Bi5As11O23 in P1 by r²SCAN+rVV10 → mass per unit volume 6.14 g/cc, formation energy with respect to competing phases 35 meV per atom, atomization energy per atom 4.17 eV per atom
CaMo2S3 in P-1 by r2SCAN → mass per unit volume 4.29 g/cc, atomization energy per atom 4.93 eV per atom
K2YBiTe4 in P2/m by r²SCAN+rVV10 → mass per unit volume 5.15 g/cc, formation energy with respect to competing phases 4 meV per atom, atomization energy per atom 3.54 eV per atom
LaCuSe2 in P2_1/c by r2SCAN → mass per unit volume 6.40 g/cc, formation energy with respect to competing phases -17 meV per atom, atomization energy per atom 4.76 eV per atom; vs expt.: density = 6.65 g/cm³ (monoclinic, X-ray)
Ca3Gd9Al13Si7O44N4 in C2 by r2SCAN → mass per unit volume 5.43 g/cc, formation energy with respect to competing phases 39 meV per atom, atomization energy per atom 6.57 eV per atom
orthorhombic MnCoSi in Pnma by r2SCAN → mass per unit volume 6.55 g/cc, formation energy with respect to competing phases -11 meV per atom, atomization energy per atom 4.67 eV per atom, DOS at the Fermi level 0.21 per eV per atom
Sc8C3N in R-3m by r2SCAN → mass per unit volume 3.30 g/cc, formation energy with respect to competing phases -1 meV per atom, atomization energy per atom 5.79 eV per atom, DOS at the Fermi level 0.41 per eV per atom
Cu2O3 in R-3c by r²SCAN+U → mass per unit volume 6.18 g/cc, formation energy with respect to competing phases 168 meV per atom
WMo2B3 in Cmcm by r2SCAN → mass per unit volume 10.95 g/cc, formation energy with respect to competing phases 12 meV per atom, atomization energy per atom 6.77 eV per atom, DOS at the Fermi level 0.41 per eV per atom
Sc2Si9C9O4 in P3m1 by r²SCAN+rVV10 → mass per unit volume 3.38 g/cc, formation energy with respect to competing phases 74 meV per atom, atomization energy per atom 6.69 eV per atom
Ba2MgO3 in Immm by r²SCAN+rVV10 → mass per unit volume 5.51 g/cc, formation energy with respect to competing phases 190 meV per atom, atomization energy per atom 5.17 eV per atom
Ni3CuAl4 in Im-3m by r2SCAN → mass per unit volume 6.02 g/cc, formation energy with respect to competing phases 13 meV per atom, atomization energy per atom 4.60 eV per atom, DOS at the Fermi level 0.31 per eV per atom